DFT results

Q: What does DFT (PBE) give for the (100) surface of Ni2InSb in Pmn21 (3.8 Å film)?
A: The vacuum work function is 4.1 eV.

Task: estimate the DFT (r2SCAN) result for the (101̄0) surface plane of ZrVN₂ in R3̄m (5.4 Å film).
Answer: vacuum work function 3.8 eV

Q: What does DFT (LDA) give for a 2D form of Ni₂STe in R3m (1 layer) (remark: doubtful)?
A: The vacuum work function is 5.4 eV.

Q: What does DFT (PBE) give for the (100) surface plane of CoAuSi₂ in Pmn2₁ (10.5 Å film)?
A: The vacuum work function is 4.7 eV.

Task: estimate the optB88-vdW result for the (11-20) surface of Ge3C in P3m1 (9.1 Å film).
Answer: vacuum work function 4.6 eV

Task: estimate the DFT (PBEsol) result for the (110) surface of CoPd in Pmmm (8.5 Å film).
Answer: vacuum work function 5.1 eV

Q: What does DFT (PBEsol) give for a sheet of TaSn2S5Se?
A: The vacuum work function is 5.7 eV.

Task: estimate the DFT (LDA) result for the (110) surface plane of rock salt hafnium(IV) carbide in Fm3̄m (4.9 Å film).
Answer: vacuum work function 3.9 eV
Experimentally, HfC (Fm-3m) has a work function of 3.4 eV.

Task: estimate the r²SCAN+SOC result for the (001) surface plane of PaC₂ (protactinium dicarbide) in I4/mmm (6.1 Å film).
Answer: vacuum work function 4.0 eV

Task: estimate the DFT (LDA) result for the (001) surface plane of α-moly disilicide (15.7 Å film).
Answer: vacuum work function 4.6 eV
Measurements on MoSi2 (I4/mmm) find a work function of 4.5 eV (approximate mid-value of reported values).

Task: estimate the DFT (PBE) result for a thin (100)-oriented layer of Ta₂Ga₃ (about 10 Å thick ({310} on the underlying cubic axes), with In for the outermost Ga).
Answer: vacuum work function 4.1 eV

Task: estimate the DFT (r2SCAN) result for the (010) surface plane of MoPt2-type VPt₂ (5.7 Å film).
Answer: vacuum work function 4.7 eV